Simulation summary

Within r²SCAN with HSE06 band edges, the point defect Ni_{Sr} in tausonite (strontium titanate) (remark: The perfect crystal gains by a distortion that a defect or a carrier set off in another calculation, so it is probably unstable at 0 K, and these numbers are for the undistorted form) is found to have a zero phonon line (electron capture at charge +1) of 1.74 eV and a relaxation energy (electron capture at charge +1) of 1.66 eV.
Within r2SCAN meta-GGA, the (110) surface of lithium hexafluorotitanate (P4_2/mnm, #136) (terminated by F over 2 F, from the bulk band edges) is found to have an ionization potential of 10.26 eV.